According to r²SCAN+U, of the electrons alone, at long wavelengths, VO(AsO4) (P4/n) has a refractive index anisotropy (Δn) of 0.276 and an index of refraction of 2.100.
At the hybrid DFT (HSE06) level, Sm6ReO12 (P2_1/c) (remark: 4f levels left out) shows a calculated Eg of 2.16 eV.
According to DFT (PBEsol), LiMgAu2Sn2 (P-4m2) has an enthalpy of formation of -0.44 eV/atom.
At the r²SCAN+rVV10 level, Ge2SeS (P2_1/m) shows a D_calc of 4.76 g/cm^3, an energy relative to competing phases of 30 meV/atom and an E_coh of 3.72 eV/atom.
At the r²SCAN with the coupling to phonons level, LaZnSi (P-6m2) shows a γ (r2SCAN) of 6.74 mJ/(mol K²).
According to hybrid DFT (HSE06), TlPbZrTaO6 (R3m) has a calculated Eg of 3.04 eV.
According to DFT (r2SCAN), ZnHf2S4 (Pmma) (no spin) has a V/N of 20.1 Å³/atom.
At the DFT (r2SCAN) level, Mg2MnTi3O8 (R3m) shows a net spin moment of 0.21 μB/atom.
According to r²SCAN+U, Cu3In2GaO6 (P6_3/mcm) (temperature: 300, grain: 50) has a largest eigenvalue of κ_lat (r2SCAN+U, phonon BTE, T = 300 K) of 17.16 W/mK, an average lattice thermal conductivity of the isotopically pure crystal at 300 K (BTE, r2SCAN+U) of 17.10 W/mK, a relative weight of four-phonon processes in the scattering of heat-conducting phonons at 300 K (r2SCAN+U Boltzmann transport) of 15.6 %, a MFP above which phonons contribute half of κL at 300 K from the Boltzmann transport equation with r²SCAN+U of 157.5 nm, a κph,a (300 K, r2SCAN+U BTE) of 17.16 W/mK and a κ_lat,b (300 K, BTE, r²SCAN+U) of 17.16 W/mK.
According to DFT (r2SCAN), LiNbIr8 (Cm) has a shear modulus μ of 154 GPa and a modulus of elasticity in tension of 395 GPa.
According to Boltzmann equation in r²SCAN+U, MgMoO4 (I4132) (temperature: 300) has a mode-averaged phonon linewidth normalized by frequency at 300 K in r2SCAN with a Hubbard U correction of 3.5 %.
According to DFT (r2SCAN), Ca2PdSi (P21/m) has an enthalpy of formation of -0.67 eV/atom.